r2SCAN+rVV10 run on alpha-cristobalite SiO2 (101) surface carrying 4.9 × 10¹⁴ single silanols/cm², band of the wag of CH2 bonded to two C (one mode per cell) at the reacting site after the step O-H* + Si(nPr)(OMe)3 → O-Si(nPr)(OMe)2* + MeOH, 1.6 nm² cell (remark: the product may have lower forms) finished: participation of the named motion in the band = 66 %
r2SCAN+rVV10 run on isolated slab with 8 metal-atom layers built from bulk ferroelectric Pca21 ZrO2 in the (101) orientation, polar axis c, at -3% biaxial strain, bare, faces named by its polarization as cut (remark: not checked against measurements; the film left that phase as it relaxed, and what it became depends on the search) finished: mean QTAIM charge of the cations in cation plane 1 from the surface at the positive end of the polarization = 2.61 e, mean QTAIM charge of the cations in cation plane 2 from the surface at the positive end of the polarization = 2.66 e, mean QTAIM charge of the cations in cation plane 3 from the surface at the positive end of the polarization = 2.68 e, mean QTAIM charge of the cations in cation plane 4 from the surface at the positive end of the polarization = 2.68 e, mean QTAIM charge of the cations in cation plane 5 from the surface at the positive end of the polarization = 2.68 e, mean QTAIM charge of the cations in cation plane 6 from the surface at the positive end of the polarization = 2.68 e
HSE06 run on wurtzite AlN in P63mc, interstitial C, charge +3, spin 1/2, about C3v symmetry, nucleus: Al with 4 N at 1.81 to 1.94 Å and 1 C at 2.24 Å, 2.24 Å from the atom with the most spin, mean of 3 alike (remark: this charge is never the stable one; a lower, rearranged state exists; the sign means little, as η is near 1) finished: aluminum-27 nuclear quadrupole coupling eQV_zz/h = -14.3 MHz, η_EFG = 0.99
rev-vdW-DF2 on r2SCAN+rVV10 geometries run on low-k organosilicate glass (SiCOH) with a 1:3 CH3:Si ratio (Si30C10O55H30 supercell), reaction Si-CH3 + HF → Si-F + CH4 of one molecule with one Si-CH3 bond, at one 1.83 Å bond picked for a low product, with the attacked Si bonded to 3 O and 1 C, and the leaving C to 3 H and 1 Si at angles of 110°, 111° and 112° to the bond (remark: the same calculation in r2SCAN+rVV10 missed its lab check on reaction energies; the glass is a bond-switching model) finished: reaction energy (relative to the gas-phase molecule and pristine glass, by-product in the gas phase, negative if exothermic) = -1.50 eV